DFT results

vacancy-compensated antipolar Pbca-HfO₂ (3.12 cation% La, 3.12 cation% Y, 1.56% of O sites vacant), zero stress, one Hf₃₀LaYO₆₃ special quasirandom structure (SQS) | r²SCAN+rVV10 (remark: not checked against measurements) | computed band gap E_g (counting any defect levels): 4.2 eV
single-layer AgAlP₂Se₆ with the CuInP₂S₆ structure, relaxed from a polar start, dipole up | HSE06 on r²SCAN+rVV10 geometries (remark: not checked against measurements; it has no polar well) | computed band gap E_g: 2.5 eV
ZnO in the NaCl (B1) structure with 2.08% zirconium on the metal sites and compensating metal vacancies on 2.08% of them, zero stress, one Zn₄₆ZrO₄₈ special quasirandom structure (SQS) | DFT-PBEsol (remark: the same calculation in HSE06 missed its lab check) | computed band gap E_g (counting any defect levels): 0.9 eV
Al-doped monoclinic Hf₀.₇₅Zr₀.₂₅O₂ (P21/c) with Al on 6.25% of cation sites and charge-compensating vacancies on 1.56% of O sites, zero stress, one Hf₂₃Zr₇Al₂O₆₃ special quasirandom structure (SQS) | DFT-HSE06 (remark: not checked against measurements) | computed band gap E_g (counting any defect levels): 5.6 eV
GaN (wurtzite), Mg content 12.5% and Sn content 12.5% of cation sites, stress-free, one Ga₃₆Mg₆Sn₆N₄₈ SQS, most favourable unconstrained ferroelectric reversal path identified in a cell of 48 f.u. | HSE06 on r²SCAN+rVV10 geometries | computed band gap E_g (at the transition state): 2.1 eV
ZnO (wurtzite), Na content 8.33% and B content 8.33% of cation sites, zero stress, one Zn₄₀Na₄B₄O₄₈ special quasirandom structure (SQS) | r²SCAN+rVV10 (remark: the same calculation in HSE06 missed its lab check) | computed band gap E_g (counting any defect levels): 1.3 eV
HfSSe on SnS₂ with the S plane at the interface (S-Hf-Se upward), AbC AbC stacking, bottom-up stacking notation, uppercase anions, strained into a commensurate 1×1 cell | HSE06 on r²SCAN+rVV10 geometries (remark: not checked against measurements) | computed band gap E_g: 1.3 eV
TiO₂:Dy,F (rutile, 1 Dy_Ti + 1 F_O in 16 f.u.), lowest-energy configuration found, relaxed to zero stress, space group Cm | DFT (LDA) (remark: not checked against measurements; the rutile cell can't hold a distortion that may lower it; 4f levels left out) | computed band gap E_g: 1.9 eV
perovskite SrZrO3 with 1 Y for Zr and 1 interstitial H in 8 formula units, lowest arrangement found, stress-free, space group P1 | DD-PBE0 on r²SCAN+rVV10 geometries (remark: not checked against measurements) | computed band gap E_g: 5.7 eV
Tb-doped, O-deficient tetragonal Hf₀.₅Zr₀.₅O₂ (P42/nmc) with Tb on 18.8% of cation sites and compensating vacancies on 4.69% of O sites, zero stress, one Hf₁₃Zr₁₃Tb₆O₆₁ special quasirandom structure (SQS) | HSE06 on r²SCAN+rVV10 geometries (remark: not checked against measurements; the tetragonal cell is distorted, and is tetragonal only on average; nearer to cubic than to tetragonal; 4f levels left out) | computed band gap E_g (counting any defect levels): 5.6 eV
wurtzite ZnS doped with 8.33% Ca on the cation sites, zero external stress, single Zn₄₄Ca₄S₄₈ SQS cell, concerted ferroelectric switching via layered hexagonal geometry | HSE06 on r²SCAN+rVV10 geometries | computed band gap E_g (at the transition state): 2.7 eV
monoclinic (P21/c) Hf0.5Zr0.5O2 with Al on 6.25% of the cation sites, Gd on 6.25% of the cation sites and compensating vacancies on 3.12% of the O sites, stress-free, one quasi-random Hf14Zr14Al2Gd2O62 cell | HSE06 on r²SCAN+rVV10 geometries (remark: not checked against measurements; a more distorted form of the stress-free monoclinic phase is lower; 4f levels left out) | computed band gap E_g (counting any defect levels): 5.4 eV